Simulation summary

compound & symmetry & method & result \\
\hline
CaB2O4 & P2_1/c & hybrid DFT (HSE06) & calculated smallest direct gap 8.49 eV \\
AgIn2AsTe2 & I-4m2 & hybrid DFT (HSE06) & calculated smallest direct gap 0.49 eV; calculated fundamental gap including spin–orbit effects 0.30 eV; crystal density 5.75 g cm⁻³; ΔE vs. competing phases 13 meV per atom \\